Compound & System & Theory & Cl 3p share of the extra electron's orbital in the relaxed anion [%] & Ge 4s share of the extra electron's orbital in the relaxed anion [%] & Ge 4p share of the extra electron's orbital in the relaxed anion [%] & O 2p share of the extra electron's orbital in the relaxed anion [%] & Root-mean-square radius of the extra electron's orbital in the relaxed anion [Å] \\
\hline
gaseous GeCl3(OAc) & name: (acetato)trichlorogermane & ωB97M-V//ωB97X-D3(BJ) & 47 & 30 & 14 & 4 & 2.2 \\